Calculated properties

formula & functional & band gap change due to the Stark effect [meV] \\
\hline
H|Si1Ge1|CH3 at −1% strain with 5×10¹² holes per cm² & VASP (PBE, rigid bands) & -68 \\